Computed values

Within PBEsol, trigonal ordered CdS0.75Se0.25 [P3m1] is found to have a min. optical phonon freq. at Γ (imag. as negative) of 29.33 1/cm.

trigonal ordered Ga0.5Sc0.5N [P3m1] (on the lattice of GaAlN2) was studied in PBEsol+SOC, where its calculated min. direct gap equals 3.113 eV.

Within PBE, rhombohedral AlCd2NbS6 [R3] (+1.5% biaxial strain in the (11-20) plane) (remark: doubtful) is found to have a hole effective mass mh* harmonically averaged over directions of 0.411 m_e.

Within PBE, orthorhombic FeMnNiPt [Pmmm] (remark: not the ground state) is found to have an electronic density of states near the Fermi level (within about 0.2 eV) of 1.078 states/eV per atom, an average vF of 3.023 10⁵ m/s, a spin polarization near EF of 28.98 % and a maximum local spin moment of 2.584 μ_B.

trigonal AlAsGaN [P3m1] was studied in PBEsol, where its E_form equals -0.3 eV/atom.

When MgS (cubic, Fm-3m) is measured, the density is 2.68 g/cm³ (theoretical density). Within PBEsol, wurtzite magnesium sulfide is found to have a ρ of 2.077 g/cm^3, a mean distance to the closest neighbouring atom of 2.445 angstrom, a cell parameter a of 4.027 angstrom, a lattice constant c of 6.417 angstrom and a mean distance between the sulfur site and the 4 closest atoms of 2.447 angstrom.

Within r2SCAN, monoclinic nickel diphosphide (remark: without LO-TO splitting) is found to have a maximum zone-center phonon frequency (no LO-TO splitting) of 470 1/cm.

Within PET-OMat-S (machine-learned potential), trigonal C3GeSnZr3 [P3m1] (at 6 GPa) is found to have a volume of 18 Å^3/atom.